- TaS2 (R-3m), sheet, 3 layers: WC density of states at the Fermi level 0.470 states/eV per atom
- NiPtCoMn (#25), (110) surface, 6.4 Å film: DFT (PBE) density of states within about 0.2 eV of the Fermi level 1.044 states/eV per atom, spin polarisation near the Fermi level -53.70 %, largest spin moment on one atom 3.792 μB
- TiCo (#221): DFT (PBEsol) volume 12.6 Å³/atom
- Li2PdO2 (Immm), N substituting for O, 10% N: DFT (PBEsol) net spin moment of the cell 1 μB, largest spin moment on one atom 0.474 μB
- Cu2PdPt (#12): SevenNet-l3i5 (machine-learned potential) bulk modulus 178 GPa
- rock-salt KF, (001) surface, 16.3 Å film: HSE06@PBE electron affinity 0.68 eV
- ZrN, (10-10)-oriented slab, about 8 Å thick, with Ta for the outermost Zr: DFT (PBEsol) mean distance to the nearest neighbour 2.186 Å, height between the outermost atoms 6.608 Å, distance from a replaced site to the nearest atom of the rest of the film 2.118 Å
- ordered W0.25Mo0.75S0.5Te1.5 (#187): DFT (PBEsol) computed gap between filled and empty levels 0.000 eV
- ordered Si0.5Ge0.5 (#186): DFT (PBEsol) volume 21.4 Å³/atom
- HfTiCN (#166), (11-20) surface, 7.8 Å film: MACE-MPA-0 (machine-learned potential) surface energy 2.88 J/m2
- Ge2BiSbTe5 (Cm), (010) surface, 12.1 Å film: HSE06 hybrid DFT electron affinity 3.90 eV
- α-Sr2VO4 (I4/mmm), (001) surface, 6.3 Å film: DFT (PBE) work function 1.75 eV